r2SCAN predicts that W3Pt [Pm-3n] (remark: doubtful: it includes the strain energy of another functional's geometry) has a heat of formation of 0.04 eV atom⁻¹.

PBEsol gives a neutral Co vacancy in Co2Pd3 [R-3m] (35-atom cell, Pd-rich) an E_form of 1.88 eV.

TM gives S at the O position (site 4 of 6) in Ta₂GeO₆ [Cc] (substituted fraction x = 1/24) (remark: doubtful: it includes the strain energy of another functional's geometry) an energy of substitution of 4.60 eV.

r2SCAN predicts that ScTa2VRu4 [P4/mmm] has a lattice parameter a of 4.427 Å, a cell length c of 6.250 Å, a calculated density of 11.68 g/cm^3, a mean nearest-neighbour (NN) spacing of 2.705 Å, a V–neighbour distance averaged over the 8 closest atoms of 2.700 Å and a Ta–neighbour distance averaged over the 8 closest atoms of 2.710 Å.

r2SCAN+rVV10 gives PbAl₂ZrO₆ [P-3m1] a CBM effective mass of 1.55 m0.

AM05 predicts that LaZrNi₂Ge₂ [P-3m1] has a DOS within ~0.4 eV of E_F of 0.612 states/eV per atom.

HSE12s gives a (001)-oriented YRu₄P₂ surface [P4₂/mnm] (t_film = 9.4 Å) a calculated band gap E_g of 0.00 eV.

LDA predicts that CoCu3Al [I4mm] has a net spin moment of 0.29 μB per atom.